First-principles data

According to HSE06 hybrid DFT, the (110) Zr$_{8}$N$_{2}$O$_{3}$ surface [C2/m, No. 12] (16.4 Å slab) has a density of states N(E) averaged over approximately E$_{F}$ ± 0.2 eV of 0.372 states/eV per atom. At the N12 level, aluminum incorporated on the platinum sublattice in a sheet of HfSnPtS$_{6}$ (1/4 substitution) shows an E$_{vac}$ − E$_{F}$ of 6.5 eV. At the HSE06 hybrid DFT level, antimony incorporated on the tin sublattice in SnSeTe [Pnma, No. 62] (1/8 substitution) shows a density of states N(E) averaged over approximately E$_{F}$ ± 0.4 eV of 0.185 states/eV per atom. According to HSE06 hybrid DFT, antimony incorporated on the molybdenum sublattice in TiMoS$_{2}$Te$_{2}$ [P-6m2, No. 187] (1/4 substitution) (remark: doubtful: it includes the strain energy of another functional's geometry) has an energy of substitution of 3.1 eV. According to DFT (PBEsol), a neutral Cd-on-Zn antisite (site 3 of 3) in CdZn3SnO6 [R3m] (33-atom cell, from the pure elements) has a formation enthalpy of 0.4 eV. At the TM level, a neutral O vacancy in CsO4Br [I41/amd] (24-atom cell, from the pure elements) shows a formation enthalpy of -0.5 eV. According to r²SCAN+D3(BJ)-ATM, the (001) BaInSb surface [Pnma, No. 62] (9.9 Å slab) has a calculated band gap of 0.0 eV. According to DFT (PBEsol), ordered MgS$_{0.2}$Te$_{0.8}$ [I-4m2, No. 119] (remark: without LO-TO splitting) has a highest phonon wavenumber at q = 0 (without LO–TO splitting) of 306 cm-1. According to optB88-vdW, a neutral cesium vacancy defect in CsGaBr$_{4}$ (cesium tetrabromogallate) [Pnma, No. 62] (supercell size: 24 atoms, reference: pure elements) (remark: doubtful: it includes the strain energy of another functional's geometry) has a formation enthalpy of 5.5 eV. At the HSE06 hybrid DFT level, the (010) La$_{2}$AlSi surface [Pmc2$_{1}$, No. 26] (12.1 Å slab) shows an E$_{vac}$ − E$_{F}$ of 3.3 eV. According to DFT (PBEsol), Nb$_{5}$Pt$_{4}$Cu [P4/mmm, No. 123] (remark: doubtful) has a density of states N(E) averaged over approximately E$_{F}$ ± 0.2 eV of 0.704 states/eV per atom. At the DFT-LDA level, the (001) surface of SrSnF6 [Fm-3m] (13.1 Å film) (remark: doubtful: it includes the strain energy of another functional's geometry) shows a surface formation energy of 0.3 J m-2. At the PET-OMat-S (machine-learned potential) level, Ti$_{4}$CoCu$_{3}$ [I4mm, No. 107] shows a lowest optical-branch frequency at the BZ center (negative for an imaginary mode) of 68.47 cm-1. According to rVV10, a neutral S-on-Pt antisite (next to 6 S) in HfPt2S3Se3 [P3m1] (36-atom cell) has a calculated energy of the lowest unoccupied state relative to the highest occupied state of 0.114 eV. At the r2SCAN meta-GGA level, the (100) SrNiGe$_{3}$ surface [I4mm, No. 107] (8.7 Å slab) shows an average nearest-neighbour interatomic distance of 2.535 Å, a film thickness (nucleus to nucleus) of 6.706 Å and a shortest interatomic distance of 2.283 Å. According to HSE06 hybrid DFT, Mg$_{7}$CoGe$_{6}$O$_{21}$ [R-3, No. 148] (middle pair) (remark: doubtful) has a calculated largest energy gap near the Fermi level of 2.938 eV. At the BLYP level, a (101)-oriented film of Ca$_{3}$La$_{4}$ (≈11-Å-thick layer, film plane {771} in the underlying cubic frame, outermost Ca exchanged for Ba) shows an E$_{vac}$ − E$_{F}$ of 1.1 eV. At the PET-OMAD-S (machine-learned potential) level, the (11-20) PtPdAgB surface [R3m, No. 160] (9.2 Å slab) shows a surface formation energy of 1.5 J m-2. According to r2SCAN meta-GGA, the (11-20) surface of SrPuO4 [R-3m] (7.8 Å film) has an EA of 4.1 eV. According to DFT (PBEsol), LiAgAl2S4 [I-4] has a C$_{33}$ of 74.45 GPa, a C$_{44}$ of 30.78 GPa, a Poisson's ratio (Voigt–Reuss–Hill average) of 0.334, a polycrystalline longitudinal sound velocity of 5.362 km s⁻¹, a S-wave velocity of the polycrystalline material of 2.678 km s⁻¹ and a θ$_{D}$ from the mean sound velocity of 329.0 K. According to MACE-MPA-0 (machine-learned potential), Ir3Co5Ni2 [P3m1] has a bulk modulus B$_{0}$ of 251 GPa. At the DFT (PBEsol) level, a neutral tantalum antisite on the titanium site in TiTaSi [P31m, No. 157] (calculated in a cell of 27 atoms) shows a density of states N(E) averaged over approximately E$_{F}$ ± 0.4 eV of 0.804 states/eV per atom. At the HSE06 hybrid DFT level, the (11-20) SrRuFeO$_{6}$ surface [P312, No. 149] (10.1 Å slab) shows a net magnetization of 0.4 μ_B/atom. According to HSE06 hybrid DFT, the (111) Ti$_{2}$Rh$_{6}$B surface [Fm-3m, No. 225] (4.5 Å slab) has a calculated band gap of 0.0 eV. At the PET-OMat-S+D3(BJ) (machine-learned potential) level, a neutral sulfur vacancy defect (next to 3 In and 1 Mg) in Mg$_{2}$TiIn$_{3}$S$_{8}$ [R-3m, No. 166] (supercell size: 28 atoms, reference: pure elements) shows a formation enthalpy of 2.7 eV. At the DFT (PBEsol) level, Ca$_{2}$Pd$_{2}$CuGe$_{3}$ [Pm, No. 6] shows a volume per atom of 19 Å³/atom. According to rVV10, Nb substituting for Ti in TiNi2Te3 [P21/m] (1 in 4) has a density of states N(E) averaged over approximately E$_{F}$ ± 0.4 eV of 0.816 states/eV per atom. At the r2SCAN meta-GGA level, indium incorporated on the molybdenum sublattice in MgMoF$_{6}$ [P-31c, No. 163] (1/6 substitution) shows a total magnetization of the cell of 9 Bohr magnetons and a max. atomic spin moment m$_{s}$ of 1.208 Bohr magnetons. At the DFT-LDA level, Ag substituting for Pd in Mg4Pd3 [R-3] (1 in 12) (remark: doubtful) shows a density of states N(E) averaged over approximately E$_{F}$ ± 0.4 eV of 0.379 states/eV per atom. At the OFR2 level, a neutral rhodium antisite on the iridium site in Ti$_{2}$IrRh$_{9}$ [P4/mmm, No. 123] (supercell size: 48 atoms, reference: pure elements) (remark: doubtful: it includes the strain energy of another functional's geometry) shows a formation enthalpy of 0.1 eV. At the r2SCAN meta-GGA level, Pt3Ni7 [C2/m] shows a volume per atom of 12 Å³/atom. According to HSEsol, the (11-20) RuCoPbO$_{6}$ surface [P312, No. 149] (5.0 Å slab) has a calculated band gap of 1.9 eV.